DFT results

clean monoclinic HfO2(001) slab, surface Hf atom (bonded to 5 O; 0.9 Å below the surface's top heavy atom; one of 4 alike) by r2SCAN on r2SCAN+rVV10 geometries (remark: the surface is metastable, as it has a lower form) → Bader charge on Hf in the ground state 2.57 e, atoms-in-molecules (AIM) charge on Hf with the core vacancy present and its charge counted 2.70 e